Crystal	Symmetry	Case	Theory	Remark	Result
amorphous InGaZnO4 (cooled at 3 K/ps)	-	In atom (bonded to 5 O at 2.07 to 2.27 Å), defect-free, quenched sample 1	r2SCAN	such values missed their lab check, which had only other elements; a learned potential made the glass	¹¹⁵In NMR quadrupolar coupling parameter C_Q 95 MHz; electric field gradient asymmetry parameter 0.59
alpha-quartz silica	P3$_2$21, #154	pair made of a Mg-for-Si substitution and an Al-for-Si substitution (MgSi–AlSi), charge -1, atom: Al with 4 O at 1.69 to 1.88 Å, part of the defect	r2SCAN	-	ground-state q$_{Bader}$(Al) 2.49 e